* sodium metaborate in Cmc21, orthorhombic, uniaxially strained by +1.5% along [010]: r2SCAN meta-GGA calculated bandgap 4.85 eV
* ordered Mg0.5Zn0.5Se0.5S0.5 in P1, triclinic: r2SCAN meta-GGA E_f -1.16 eV/atom